Calculated properties

low-density a-InGaZnO4 (ρ = 5.53 g/cm³), In atom (bonded to 5 O; 3.66 Å from the defect) at interstitial H (charge -1; as a hydroxyl; nearest metals In at 2.6 Å, Ga at 2.6 Å, Ga at 3.1 Å, In at 3.3 Å and Ga at 3.4 Å) by LAK on r2SCAN geometries (remark: such values missed their lab check, which had only other elements; a learned potential made the glass; metals trap two of the electrons, and in HSE06 such forms are almost never as stable as charge +1) -> ¹¹⁵In quadrupolar coupling constant C_Q -199 MHz